DFT results

With r2SCAN+U, we obtain for Cr2Li3O5 in #1 a maximum local moment m_max of 2.36 Bohr magnetons, a saturation magnetic polarisation Js of 0.00 T and an energy change from FM to the most stable non-FM ordering of -9.4 meV per magnetic atom.